DFT results

Task: estimate the HSE06-D3(BJ)//r2SCAN+rVV10 result for the reaction La(hfac)3* → La vacancy + La(hfac)3(g) at a top La atom (originally bonded to 9 F) on LaF3(0001) facet (1.33 nm² cell) (remark: not checked against measurements; a state may be metastable; crowded by its periodic images).
Answer: desorption energy of the etch product 4.22 eV

Q: What does ωB97M-V//r2SCAN+rVV10 give for the reaction Zr(acac)4* → Zr vacancy + Zr(acac)4(g) at a top Zr atom (originally bonded to 6 F) on β-ZrF4(-111) (1.80 nm² cell) (remark: not checked against measurements; a state may be metastable)?
A: The desorption energy of the etch product is 2.77 eV.

Q: What does rev-vdW-DF2//r2SCAN+rVV10 give for the reaction Zr(hfac)4* → Zr vacancy + Zr(hfac)4(g) at a top Zr atom (originally bonded to 6 F) on beta-ZrF4 (100) (1.54 nm² cell) (remark: not checked against measurements; a state may be metastable; crowded by its periodic images)?
A: The desorption energy of the etch product is 1.10 eV.

Task: estimate the HSE06-D3(BJ)//r2SCAN+rVV10 result for the reaction AlCl3(CO)* + 3 H* (on O) → Al vacancy holding 3 H + AlCl3(CO)(g) at a top Al atom (originally bonded to 3 O) on clean α-Al2O3(0001) surface (1.37 nm² cell) (remark: not checked against measurements; a state may be metastable).
Answer: desorption energy of the etch product 2.91 eV

Q: What does RPBE//r2SCAN+rVV10 give for the reaction AlH2* + F* → AlH2F(g) at the added Al atom (originally bonded to 5 F) on α-AlF3 (01-12) surface with one additional AlF3 unit on it (1.92 nm² cell) (remark: not checked against measurements; a state may be metastable)?
A: The desorption energy of the etch product is 1.55 eV.

Task: estimate the r2SCAN+rVV10 result for the reaction Hf(PMe3)* + 4 F* → Hf vacancy + HfF4(PMe3)(g) at a top Hf atom (originally bonded to 6 F) on HfF4(100) facet (1.52 nm² cell) (remark: not checked against measurements).
Answer: desorption energy of the etch product 4.45 eV

Task: estimate the rev-vdW-DF2//r2SCAN+rVV10 result for the reaction Hf(tfac)4* + 4 H* (on O) → Hf vacancy holding 4 H + Hf(tfac)4(g) (tfac = trifluoroacetylacetonate) at a top Hf atom (originally bonded to 5 O) on clean amorphous HfO2 surface (1.19 nm² cell) (remark: not checked against measurements; a state may be metastable; crowded by its periodic images; one patch of a glass that a learned potential made).
Answer: desorption energy of the etch product 1.86 eV

Q: What does rev-vdW-DF2//r2SCAN+rVV10 give for the reaction Ga(CH3)2* + F* → Ga vacancy + GaF(CH3)2(g) at a top Ga atom (originally bonded to 5 F) on GaF3(01-12) at its fivefold site (2.01 nm² cell) (remark: not checked against measurements; a state may be metastable)?
A: The desorption energy of the etch product is 2.29 eV.